SnSeS in Pc, 2 + 2 superlattice by mBJ (remark: doubtful) -> hole effective mass (harmonic mean over directions) 1.197 m₀
chalcopyrite MgGeSb2 by GLLB-SC -> hole effective mass (harmonic mean over directions) 0.132 m₀
CsKCAs2 in Cm, monoclinic, periodic 1/1 multilayer by HSE06 (remark: doubtful) -> hole effective mass (harmonic mean over directions) 1.160 m₀
ZnGa2Se2S2 in P-42m, tetragonal, periodic 2/2 multilayer by HLE17 -> hole effective mass (harmonic mean over directions) 1.052 m₀